First-principles data

r2SCAN with the gap of HSE06, with independent particles gives galena (PbS) a k (film, λ = 365 nm) of 3.22 and a thin-film refractive index (n) at λ = 365 nm of 4.65.

r2SCAN, with independent particles gives As₂Ge₅HgSi₂ (space group I4̄m2) a k (film, λ = 365 nm) of 2.08 and a thin-film refractive index (n) at λ = 365 nm of 4.10.

r2SCAN with the gap of HSE06, with independent particles predicts that Al₄Be₂₄Co₄FeRuSi₂ (space group P3m1) has a k (film, λ = 365 nm) of 2.48 and a thin-film refractive index (n) at λ = 365 nm of 4.11.

r2SCAN+U, with independent particles gives IrO₁₆V₇ (space group Cmmm) a k (film, λ = 365 nm) of 1.24 and a thin-film refractive index (n) at λ = 365 nm of 3.07.